Calculated properties

Na2Ti7Cr2O19 (C2/m) by r²SCAN => magnetic moment 0.1 μB per atom
CdMnCl<sub>4</sub>, nanosheet by HSE => magnetic moment 0.8 μB per atom
Fe<sub>4</sub>NiCo<sub>3</sub> (Im-3m), -4.5% [001] uniaxial strain by DFT-LDA => magnetic moment 2.0 μB per atom
Co<sub>2</sub>Ta (Fd-3m), (111) in-plane biaxial strain of -1% by DFT-LDA => magnetic moment 0.1 μB per atom